DFT results

formula; symmetry; case; method; remark; result
reaction HI* + Cl* → HCl* + I* on Ir(111) precovered with 7.8 Cl per nm²; -; 1.03 nm² cell; harmonic transition-state theory on r2SCAN+rVV10//rev-vdW-DF2; "the same calculation in rev-vdW-DF2 missed its lab check on clean surfaces' barriers; the layer rearranges into a higher form than its reference, and a lower one may exist; the barrier may be too high, as the path starts above the reactants' lowest state; the search may have missed a lower arrangement of the layer"; "log10 of the forward rate constant in s⁻¹ (200 °C, per site at unit coverages) 0.6; log10 of the forward rate constant in s⁻¹ (300 °C, per site at unit coverages) 2.6; log10 of the forward rate constant in s⁻¹ (400 °C, per site at unit coverages) 4.0; log10 of the backward rate constant in s⁻¹ (300 °C, per site at unit coverages) -4.9"
otherwise H-passivated Ge(110) surface; -; reaction In(CH3)3(g) → In(CH3)2* + CH3* (dissociative adsorption) at two bonded surface atoms (bare Ge and bare Ge), 1.36 nm² cell; RPBE//r2SCAN+rVV10; not checked against measurements; "adsorption energy before reaction (negative if bound) 0.14 eV; reaction energy (from the separated reactants to the product) -1.19 eV"
(0001)-oriented β-Si3N4 with surface concentrations of 6.0 × 10¹⁴ NH2/cm² and 6.0 × 10¹⁴ NH/cm²; -; "O atom (in C4FeO4; bonded to C; one of 4 alike) of the adsorbed product of the step Fe(CO)5 → Fe(CO)4* + CO, coverage 0.67 per nm²"; HSE06 ΔSCF on r2SCAN+rVV10 geometries; "not checked against measurements; the product may have lower forms; less sure, as electrons probably drifted into a level that the hole pulls down"; core-level O 1s binding-energy shift (relative to O bonded to C in gaseous Fe(CO)5, a mean over 5 such atoms) -2.92 eV
amorphous In-Ga oxide (In:Ga = 2:1); -; "O atom (bonded to 2 In and 1 Ga; 2.77 Å from the defect) at an O vacancy (charge +2; the missing O was bonded to 3 In and 1 Ga; nearest metals In at 2.4 Å, Ga at 2.5 Å, In at 2.5 Å, In at 2.6 Å and Ga at 3.3 Å)"; LAK on r2SCAN geometries; "such values missed their lab check; a learned potential made the glass; includes a lasting rearrangement of the glass"; quadrupole coupling C_Q of ¹⁷O 3.70 MHz
Ru(0001) with one hcp-bound O atom per four top-layer Ru atoms (2×2 periodicity); -; F atom (bonded to C) of intact adsorbed CF, coverage 0.99 per nm²; PBEsol ΔSCF on r2SCAN+rVV10 geometries; "not checked against measurements; at best metastable, as a reacted form is lower"; core-level F 1s binding-energy shift (relative to F bonded to H in gaseous HF, after adding the adsorbate-free surface's work function) -3.25 eV
romarchite (tin(II) oxide); -; (Va_Sn + Y_Sn) complex, charge -1; r2SCAN; such values missed their lab check, which had only other elements; "initial-state Sn 3d binding-energy shift from the perfect crystal (one atom 2.2 Å from the defect's centre) -0.54 eV; initial-state Sn 3d binding-energy shift from the perfect crystal (one atom 2.6 Å from the defect's centre) -0.28 eV; initial-state Sn 3d binding-energy shift from the perfect crystal (one atom 3.8 Å from the defect's centre) -0.15 eV; initial-state Sn 3d binding-energy shift from the perfect crystal (one atom 3.9 Å from the defect's centre) -0.16 eV; initial-state Sn 3d binding-energy shift from the perfect crystal (one atom 4.5 Å from the defect's centre) -0.42 eV"
HF/SnO2(110) (rutile, 2.3 molecules nm⁻² adsorbed on the clean surface); -; 1.29 nm² cell; r2SCAN+rVV10; sensitive to the slab's thickness; "mean Bader charge before the modification (surface O bonded to 1 H of the added atoms) -1.22 e; mean Bader charge after the modification (surface O bonded to 1 H of the added atoms) -1.26 e; mean length of the intact back bonds to Sn before the modification (surface O bonded to 1 H of the added atoms) 1.978 Å; mean length of the intact back bonds to Sn after the modification (surface O bonded to 1 H of the added atoms) 2.104 Å"
HfZrO4; Pc; La on Zr's site next to N on O's site, polar orthorhombic phase, Hf and Zr in alternate (001) planes, charge +2, at a 3-fold site of O, C1 symmetry, local vibrational mode: the only one; r2SCAN; its lab check passed, but had no case like this; "harmonic wavenumber 936 cm-1; harmonic wavenumber (¹⁵N in place of ¹⁴N at the defect's N) 916 cm-1"
dimer-reconstructed Si0.5Ge0.5(100) bearing OH on Si and H on Ge in all dimers, in an alternating left-right pattern along the row; -; "N atom (in C11H24N3Zr; bonded to H, 2 C and Zr) of reacted ZrCp(NMe2)3 (turned into C11H24N3Zr (with H from the slab, on O)), coverage 0.82 per nm²"; PBEsol ΔSCF on r2SCAN+rVV10 geometries; "not checked against measurements; one random arrangement of the alloy; other products may be lower"; core-level N 1s binding-energy shift (relative to N bonded to 2 C and Zr in gaseous ZrCp(NMe2)3, a mean over 3 such atoms) 1.48 eV
cubic gallium monoarsenide; -; (Si_Ga + N_As) complex, charge -1, Cs symmetry, local vibrational mode: the 4th highest of 5; r2SCAN; -; "harmonic wavenumber 326 cm-1; harmonic wavenumber (¹⁵N in place of ¹⁴N at the defect's N) 326 cm-1; harmonic wavenumber (³⁰Si in place of ²⁸Si at the defect's Si) 319 cm-1"
an adlayer of CH on Al-terminated D023-ZrAl3(110); -; 1.47 nm² cell; optB88-vdW//rev-vdW-DF2; "not checked against measurements; lies above a mixture of thinner and denser layers in rev-vdW-DF2"; mean formation energy per adsorbate (2.0 per nm², against CH4(g) and H2(g)) 1.24 eV
fragmentation of adsorbed MoO2Br2 into adsorbed MoO2Br and one bromine adatom on the Si-terminated (112) face of tetragonal MoSi2 with silicon predeposited at an areal density of 16.9 atoms/nm²; -; 1.24 nm² cell; harmonic transition-state theory on RPBE//rev-vdW-DF2; "the surface itself rearranges; the layer rearranges into a lower form than its reference; the layer has a lower arrangement that the search missed; counts from the reactant's rearranged layer; the top may be too high, as its layer is in a higher form than the reactant's; may be too fast, as any rise to the separated fragments isn't counted"; "log10 of the forward rate constant in s⁻¹ (200 °C) 13.0; log10 of the forward rate constant in s⁻¹ (300 °C) 13.0; log10 of the forward rate constant in s⁻¹ (400 °C) 12.9"
a 3-atom Ta cluster on Mo(110), with half a layer of O in threefold hollows (2×1); -; lowest form found, including any reaction with the surface; r2SCAN+rVV10; it reacts with the surface, and a lower structure may well be missing; "shortest Ta-Ta distance within the cluster 3.02 Å; shortest distance to a surface O atom 1.90 Å; net Bader charge on the cluster 4.48 e; net Hirshfeld spin moment on the cluster 0.0 μB; adhesion energy against the free cluster frozen in this shape (positive if bound) 21.00 eV"
cubic boron nitride; F-43m; diffusion of the Fe_B-Va_B complex, path: the lowest for long-range travel, charge -3; HSE06; not checked against measurements; "lowest principal value of the saddle's elastic dipole less the ground state's orientation average (positive if it expands the crystal) -8.0 eV; middle principal value of the saddle's elastic dipole less the ground state's orientation average (positive if it expands the crystal) -3.3 eV; highest principal value of the saddle's elastic dipole less the ground state's orientation average (positive if it expands the crystal) 23.9 eV"
Al(CH3)2Cl(a) → Al(CH3)2(a) + Cl(a) on Al-terminated Al3Ti(110) predosed to a coverage of 15.0 F atoms/nm²; -; 1.4 nm² cell; harmonic transition-state theory on rev-vdW-DF2; "this method missed its lab check on clean surfaces' barriers; the surface itself rearranges; the layer rearranges into a higher form than its reference, and a lower one may exist; the layer has a lower arrangement that the search missed; may include a further rebuilding of the surface; only an estimate, as no saddle converged; may be too fast, as any rise to the separated fragments isn't counted"; "log10 of the forward rate constant in s⁻¹ (200 °C) 12.2; log10 of the forward rate constant in s⁻¹ (300 °C) 12.3; log10 of the forward rate constant in s⁻¹ (400 °C) 12.3"
alpha-aluminum(III) oxide; -; (Mg_Al + La_Al) complex, charge 0, spin 1/2, about C1 symmetry, nucleus: Al with 6 O at 1.79 to 2.00 Å, 1.97 Å from the atom with the most spin; DD-PBE0 on HSE06 geometries; -; "quadrupole coupling eQVzz/h of ²⁷Al 4.42 MHz; net spin on the atom (in its Voronoi cell) -0.008 electrons"